Computed values

Compound & Space group & System & Method & Remark & Highest phonon wavenumber at q = 0 (without LO–TO splitting) [cm^-1] \\
\hline
Mo3WN4 & P-6m2 & -0.8% uniaxial strain along [11-20] & PBEsol & without LO-TO splitting & 602 \\
GeSn2 & P3m1 & +4.5% uniaxial strain along [0001] & r2SCAN & without LO-TO splitting & 212 \\